compound & space group & method & optical reflectivity R at 450 nm [%] & optical reflectivity R at 550 nm [%] & optical reflectivity R at 633 nm [%] & optical reflectivity R at 650 nm [%] \\
\hline
FeRuRhGe & No. 216 & r2SCAN meta-GGA & 59 & 52 & 55 & 54 \\
TaO & Pm-3m & r2SCAN meta-GGA & 54 & 45 & 51 & 49 \\
Zr$_{2}$AuAl & No. 139 & r2SCAN meta-GGA & 46 & 43 & 47 & 48 \\
Y$_{6}$GeBi$_{2}$Te$_{3}$ & No. 12 & r²SCAN+rVV10 & 36 & 35 & 35 & 34 \\
ScHf$_{3}$Pt$_{4}$ & No. 6 & r2SCAN meta-GGA & 46 & 49 & 46 & 45 \\
Ti2Ge & P-62m & r2SCAN meta-GGA & 45 & 43 & 57 & 59 \\
Sr$_{2}$LaNi$_{4}$Ga$_{2}$ & No. 12 & r2SCAN meta-GGA & 51 & 52 & 54 & 55 \\
Ti$_{4}$CrIn$_{3}$ & No. 123 & r2SCAN meta-GGA & 48 & 50 & 51 & 52 \\
SrPd$_{12}$B$_{6}$ & No. 166 & r2SCAN meta-GGA & 49 & 52 & 53 & 53 \\
SrY$_{2}$In$_{3}$ & No. 123 & r2SCAN meta-GGA & 60 & 58 & 59 & 59 \\
YbPtIn2 & Cmcm & r2SCAN meta-GGA & 52 & 50 & 54 & 56 \\
Mg$_{3}$V$_{2}$Al$_{18}$ & No. 227 & r2SCAN meta-GGA & 70 & 67 & 66 & 67 \\
Ba$_{3}$Al$_{2}$Ge$_{2}$ & No. 71 & r2SCAN meta-GGA & 45 & 41 & 42 & 43 \\
Hf$_{3}$Sn & No. 139 & r2SCAN meta-GGA & 52 & 47 & 50 & 50 \\
Pd$_{8}$Al$_{2}$Ge & No. 12 & r2SCAN meta-GGA & 50 & 55 & 58 & 58 \\
Y2Ru2Zn2C & C2/m & r2SCAN meta-GGA & 54 & 54 & 51 & 51 \\
SrNi$_{4}$P$_{3}$ & No. 123 & r2SCAN meta-GGA & 34 & 53 & 62 & 63 \\
Zr$_{3}$In & No. 139 & r2SCAN meta-GGA & 50 & 58 & 54 & 54 \\
RhPt$_{2}$ & No. 63 & r2SCAN meta-GGA & 72 & 76 & 77 & 77 \\
PrTl$_{3}$ & No. 221 & r2SCAN meta-GGA & 59 & 71 & 71 & 71 \\
Mn$_{5}$Si & No. 65 & r2SCAN meta-GGA & 49 & 52 & 51 & 51 \\
CaLaPdZn & No. 38 & r2SCAN meta-GGA & 49 & 56 & 58 & 59 \\
Y$_{5}$MgAg$_{6}$ & No. 71 & r2SCAN meta-GGA & 39 & 42 & 53 & 57 \\
MgCu4Sn-type GdMgNi$_{4}$ & - & r2SCAN meta-GGA & 49 & 55 & 64 & 66 \\